- coherently strained Si0.5Ge0.5 on (001) silicon, Si vacancy (charge -1; spin moment 1 μB; 7.7 Å into the Si0.5Ge0.5 from the interface; nearest its centre are Ge at 2.0 Å, Si at 2.0 Å and Ge at 2.1 Å) in a stack: PBEsol on HSE06 geometries (remark: atoms' shifts narrowly missed their lab check; one small model of the interface) defect-induced initial-state Ge 2p CLS of a single atom at 3.7 Å from the centre of the defect -0.17 eV, defect-induced initial-state Si 2p CLS of a single atom at 3.7 Å from the centre of the defect -0.13 eV, defect-induced initial-state Si 2p CLS of a single atom at 3.8 Å from the centre of the defect -0.25 eV, defect-induced initial-state Ge 2p CLS of a single atom at 3.8 Å from the centre of the defect -0.23 eV, defect-induced Si 2p core-level binding energy shift (initial-state approximation, mean of 3 atoms at 3.9 Å from the defect centre, lower-valued of 2 groups there) -0.32 eV, average initial-state Si 2p BE shift due to the defect for the 2 atoms in the higher-valued of 2 groups 3.9 Å from its center -0.24 eV